DFT results

Calculations on a neutral H interstitial in In5GaP4As2 in P3m1 (36-atom cell, from the pure elements) with MACE-MPA-0 (machine-learned potential) yield a formation energy of 0.89 eV.
With MACE-MPA-0 (machine-learned potential), we obtain for a neutral Pt monovacancy (14-fold site) in Al₄NiPt₃ in P4/mmm (supercell size: 32 atoms, reference: pure elements) (remark: doubtful: it relaxed to a cell whose proportions differ from the given one's by over 8%) a formation energy of 1.58 eV.
With DFT (r2SCAN), we obtain for a neutral Te monovacancy in SnHgAg₂S₃Te in Cm (supercell size: 32 atoms, reference: pure elements) a formation energy of 0.95 eV.
Calculations on a neutral Cu interstitial in YSO in Cmce (36-atom cell, from the pure elements) with DFT-LDA (remark: doubtful: it includes the strain energy of another functional's geometry) yield a formation energy of 2.83 eV.
With hybrid DFT (HSE06), we obtain for the neutral La self-interstitial in Ga₂La₆NO in Fm3̄m (supercell size: 30 atoms, reference: pure elements) (remark: doubtful: it includes the strain energy of another functional's geometry) a formation energy of 3.70 eV.
With DFT (PBEsol), we obtain for a neutral O monovacancy in NbCrBa₂O₆ in Fm3̄m (supercell size: 40 atoms, reference: pure elements) (remark: not the ground state) a formation energy of 5.38 eV.
Calculations on a neutral S antisite on the Ti site in Cu₃TiS₄ in I4̄2m (supercell size: 32 atoms, reference: pure elements) with DFT-LDA (remark: doubtful: it includes the strain energy of another functional's geometry) yield a formation energy of 4.41 eV.
With PET-OMAD-S (machine-learned potential), we obtain for a neutral Zn monovacancy in ZnPtSc in Cmcm (supercell size: 36 atoms, reference: pure elements) a formation energy of 1.43 eV.
With r2SCAN+rVV10, we obtain for a neutral Ta antisite on the Co site (site 1 of 2) in AlCo₆Ta in P6̄m2 (supercell size: 24 atoms, reference: pure elements) (remark: doubtful: it includes the strain energy of another functional's geometry) a formation energy of 0.80 eV.
Calculations on a neutral Cd antisite on the Mg site in CdMgS₂ in Pmc2₁ (supercell size: 32 atoms, reference: pure elements) with DFT (r2SCAN) yield a formation energy of 1.70 eV.
Calculations on a neutral Cu monovacancy (11-fold site) in dicopper telluride in Cmcm (supercell size: 36 atoms, chemical potential limit: Te-rich) with rVV10 yield a formation energy of 0.36 eV.
Calculations on a neutral Ir antisite on the Al site (8-fold site) in Al₄NiIrRu₂ in R3̄m (supercell size: 32 atoms, reference: pure elements) with PET-OMat-S (machine-learned potential) yield a formation energy of 2.52 eV.